First-principles data

Compound  Case  Theory  Remark  Electron affinity χ [eV]
GeSb2S4  two-dimensional crystal  PBE  doubtful  5.98
BiSbSeTe2  two-dimensional crystal  r2SCAN+D3(BJ)  doubtful  4.08
dibismuth tritelluride (Bi2Te3)  two-dimensional crystal, strained +2% along both in-plane axes  PBE  -  4.78
GeTaVS6  two-dimensional crystal, uniaxially strained in-plane by +6%, normal to a shortest lattice vector  LDA  -  5.70
MoSeTe  two-dimensional crystal, strained +2% along both in-plane axes  PBEsol  doubtful  4.39
ScGeBiS4  two-dimensional crystal  HSE06  doubtful  5.20
ZrNBr  sheet  PBEsol  -  4.63
tin(II) oxide (SnO)  two-dimensional crystal, strained +1% along both in-plane axes  LDA  -  3.33